Calculated properties

CuNb₃O₈ (space group P2₁/c) by r²SCAN -> average partial charge on copper by Bader partitioning 0.98 e, average partial charge on niobium by Bader partitioning 2.83 e, average partial charge on oxygen by Bader partitioning -1.19 e
CsTl₂ZnBr₅ (space group I4/mcm) by r2SCAN+rVV10 -> in-plane electron effective mass m*ab 0.64 m0, effective mass of electrons along the crystallographic c axis 1.6 m0
ordered Y₂Se₂.₅S₀.₅ (space group C2/m) by r2SCAN + spin-orbit coupling -> spin splitting ΔEVB 0.00 meV, valence-band spin-splitting constant 0.00 eV Å, CB spin splitting 0.00 meV, linear spin-splitting coefficient of the conduction band 0.00 eV Å
BaCaZnO₃ (space group Cmcm) by r²SCAN -> average partial charge on barium by Bader partitioning 1.55 e, average partial charge on calcium by Bader partitioning 1.53 e, average partial charge on zinc by Bader partitioning 1.11 e, average partial charge on oxygen by Bader partitioning -1.40 e